Calculations on triclinic RaI4 (100) [P-1] (17.4 Å thick film) with r2SCAN yield a computed lowest direct bandgap of 1.871 eV.

Calculations on Rb3Na2AuSb2 [R-3m] with r2SCAN yield a computed lowest direct bandgap of 1.659 eV.

With N12-SX, we obtain for tetragonal SnAgBaNaSe4 (100) [I-4] (11.1 Å thick film) a computed lowest direct bandgap of 2.296 eV.

Calculations on gamma-H4NBr [P4/nmm] with HSE06+D3 yield a computed lowest direct bandgap of 5.666 eV.